{"compound": "tetragonal GaIn2Se4", "space_group": "I-42m", "method": "r2SCAN+rVV10", "R(450 nm) [%]": 24, "R(550 nm) [%]": 21, "R(633 nm) [%]": 18, "R(650 nm) [%]": 16}
{"compound": "tetragonal BiPt2Y5", "space_group": "I4/mcm", "method": "r²SCAN", "R(450 nm) [%]": 38, "R(550 nm) [%]": 40, "R(633 nm) [%]": 50, "R(650 nm) [%]": 51}
{"compound": "orthorhombic Au3Ca", "space_group": "Pmmn", "method": "r²SCAN", "R(450 nm) [%]": 51, "R(550 nm) [%]": 71, "R(633 nm) [%]": 70, "R(650 nm) [%]": 69}
{"compound": "tetragonal Cu2SrBSe4", "space_group": "I-42m", "method": "r²SCAN", "R(450 nm) [%]": 23, "R(550 nm) [%]": 17, "R(633 nm) [%]": 15, "R(650 nm) [%]": 15}
{"compound": "orthorhombic Zn2Cu3", "space_group": "Fdd2", "method": "r²SCAN", "R(450 nm) [%]": 61, "R(550 nm) [%]": 63, "R(633 nm) [%]": 69, "R(650 nm) [%]": 70}
{"compound": "monoclinic InIrSr", "space_group": "C2/m", "method": "r²SCAN", "R(450 nm) [%]": 48, "R(550 nm) [%]": 48, "R(633 nm) [%]": 49, "R(650 nm) [%]": 47}
{"compound": "tetragonal Zn3Cu7Ni2", "space_group": "I4/mmm", "method": "r²SCAN", "R(450 nm) [%]": 60, "R(550 nm) [%]": 67, "R(633 nm) [%]": 70, "R(650 nm) [%]": 71}
{"compound": "monoclinic AlMo5", "space_group": "C2/m", "method": "r²SCAN", "R(450 nm) [%]": 57, "R(550 nm) [%]": 59, "R(633 nm) [%]": 61, "R(650 nm) [%]": 61}
{"compound": "hexagonal YNa2F6", "space_group": "P-62m", "method": "r²SCAN", "R(450 nm) [%]": 1, "R(550 nm) [%]": 0.0, "R(633 nm) [%]": 1, "R(650 nm) [%]": 1}
{"compound": "tetragonal Ni2Ca5Sb", "space_group": "I4/mcm", "method": "r²SCAN", "R(450 nm) [%]": 37, "R(550 nm) [%]": 39, "R(633 nm) [%]": 44, "R(650 nm) [%]": 43}
{"compound": "Mo2P3", "space_group": "P-6m2", "method": "r²SCAN", "R(450 nm) [%]": 44, "R(550 nm) [%]": 41, "R(633 nm) [%]": 45, "R(650 nm) [%]": 46}
{"compound": "La8CuZn2", "space_group": "C2/m", "method": "r²SCAN", "R(450 nm) [%]": 66, "R(550 nm) [%]": 69, "R(633 nm) [%]": 69, "R(650 nm) [%]": 69}
{"compound": "MgCo6P4", "space_group": "P-6m2", "method": "r²SCAN", "R(450 nm) [%]": 43, "R(550 nm) [%]": 49, "R(633 nm) [%]": 51, "R(650 nm) [%]": 51}
{"compound": "orthorhombic AlRuCoSi", "space_group": "Pmmm", "method": "r²SCAN", "R(450 nm) [%]": 48, "R(550 nm) [%]": 49, "R(633 nm) [%]": 46, "R(650 nm) [%]": 46}
{"compound": "rhombohedral Al3NiTa2", "space_group": "R-3m", "method": "r²SCAN", "R(450 nm) [%]": 52, "R(550 nm) [%]": 47, "R(633 nm) [%]": 49, "R(650 nm) [%]": 49}
{"compound": "tetragonal Pt4ZrCa2Ge3", "space_group": "P-4m2", "method": "r²SCAN", "R(450 nm) [%]": 47, "R(550 nm) [%]": 45, "R(633 nm) [%]": 45, "R(650 nm) [%]": 44}
{"compound": "CeRh2As2", "space_group": "P4/nmm", "method": "r²SCAN", "R(450 nm) [%]": 41, "R(550 nm) [%]": 46, "R(633 nm) [%]": 50, "R(650 nm) [%]": 52}
{"compound": "cubic GaBiBa2O6", "space_group": "Fm-3m", "method": "r²SCAN", "R(450 nm) [%]": 16, "R(550 nm) [%]": 15, "R(633 nm) [%]": 15, "R(650 nm) [%]": 15}
{"compound": "monoclinic Pd8Ge2Te", "space_group": "C2/m", "method": "r²SCAN", "R(450 nm) [%]": 49, "R(550 nm) [%]": 53, "R(633 nm) [%]": 57, "R(650 nm) [%]": 58}
{"compound": "L1₂-ordered AgPt3", "method": "r²SCAN", "R(450 nm) [%]": 69, "R(550 nm) [%]": 70, "R(633 nm) [%]": 75, "R(650 nm) [%]": 75}
{"compound": "CoFeN2", "space_group": "R3m", "method": "r²SCAN", "R(450 nm) [%]": 51, "R(550 nm) [%]": 55, "R(633 nm) [%]": 55, "R(650 nm) [%]": 55}
{"compound": "monoclinic HfSbS", "space_group": "C2/m", "method": "r²SCAN", "R(450 nm) [%]": 39, "R(550 nm) [%]": 44, "R(633 nm) [%]": 46, "R(650 nm) [%]": 45}
{"compound": "orthorhombic La3AsTe2", "space_group": "Immm", "method": "r2SCAN+rVV10", "R(450 nm) [%]": 25, "R(550 nm) [%]": 22, "R(633 nm) [%]": 16, "R(650 nm) [%]": 15}
{"compound": "trigonal In3Rh2", "space_group": "P-3m1", "method": "r²SCAN", "R(450 nm) [%]": 39, "R(550 nm) [%]": 49, "R(633 nm) [%]": 58, "R(650 nm) [%]": 59}